EuCrO4 in I41/amd, (110) surface, 7.7 Å film / r2SCAN meta-GGA / maximum atom-resolved spin moment 6.481 Bohr magnetons
tetragonal yttrium iridium gallium silicide YIr2GaSi in P4/nmm, no. 129 / r2SCAN meta-GGA / volume 17.1 Å3/atom
orthorhombic intermetallic ZrPt6Zn5 in Cmmm, no. 65 / vdW-DF2 / theoretical E_gap 0.00 eV
Y4AsSb3 in Cmmm, Sn substituting for As, 1 in 4 / DFT (PBEsol) / substitution energy E_sub 1.85 eV
orthorhombic platinum antimonide Pt3Sb2 in Ibam, no. 72, (110) surface, 22.3 Å film / MVS / density of states N(E) averaged over approximately EF ± 0.2 eV 0.343 states/eV per atom
CrSbSe in P213, (001) surface, 6.3 Å film / DFT (PBEsol) / theoretical E_gap 0.00 eV
tetragonal terbium zirconium antimonide TbZrSb in I4/mmm, no. 139, (100) surface, 4.2 Å film / DFT (PBEsol) / surface energy γ 1.40 J m⁻²
orthorhombic GaAl4AsSb4 in Imm2, no. 44, (100) surface, 6.4 Å film / HSE06 hybrid DFT / surface energy γ 0.65 J m⁻²
B1 NpSb, (001) surface, 15.3 Å film / r2SCAN meta-GGA / magnetic moment 2.00 Bohr magnetons per atom
rhombohedral scandium chromium aluminum sulfide ScCr2AlS6 in R3, no. 146, neutral aluminum antisite on the chromium site (AlCr) (site 2 of 2), 30-atom cell / r2SCAN meta-GGA / theoretical maximum gap around the Fermi energy 1.157 eV / theoretical HOMO-LUMO gap 1.157 eV
perovskite YVO3 in Pnma, no. 62, (001) surface, 5.2 Å film / HSE12s (remark: doubtful: this k-mesh is coarse for a metal) / electron affinity 2.32 eV
tetragonal barium gallium aluminum germanide Ba2Ga3Al4Ge in P-4m2, no. 115 / HSE06 hybrid DFT / density of states N(E) averaged over approximately EF ± 0.4 eV 0.216 states/eV per atom